Simulation summary

Within MACE-MPA-0 (machine-learned potential), lanthanum aluminum gallium oxide (LaAl2GaO6) (No. 146) is found to have a B_0 of 181 GPa.
Within PET-OMat-S (machine-learned potential), Sr2GaAsN4 (No. 99) is found to have a B_0 of 104 GPa.
In2Ga4ScAlS12 (No. 1) was studied in MACE-MPA-0 (machine-learned potential) (remark: doubtful: it relaxed to a cell whose proportions differ from the given one's by over 8%), where its B_0 equals 30 GPa.
Within PBE, hafnium titanium carbide (HfTi2C3) (No. 139) is found to have a B_0 of 240 GPa.
tantalum niobium nitride (TaNbN) (No. 156) was studied in PET-OMAD-S (machine-learned potential), where its B_0 equals 245 GPa.
lithium silver fluoride (Li2AgF3) (No. 193) was studied in WC, where its B_0 equals 68 GPa.
gallium aluminum phosphide (Ga2AlP3) (No. 119) (lattice fixed to that of Ga2AlAs3) was studied in PBE, where its B_0 equals 42 GPa.
As measured, Fe (Fm-3m) has a bulk modulus of 127 GPa (fcc, zero-pressure term of linear pressure fit, synchrotron X-ray diffraction). fcc Fe (No. 225) was studied in PBEsol (remark: not the ground state), where its B_0 equals 256 GPa.
SnGeS3Se (No. 1) was studied in SevenNet-l3i5 (machine-learned potential), where its B_0 equals 13 GPa.
Cd5S2SeTe2 (No. 119) was studied in PBE, where its B_0 equals 44 GPa.
palladium copper arsenide (PdCu3As2) (No. 115) was studied in MACE-MPA-0 (machine-learned potential), where its B_0 equals 109 GPa.
WSiO4 (No. 119) was studied in PET-OMat-S (machine-learned potential), where its B_0 equals 46 GPa.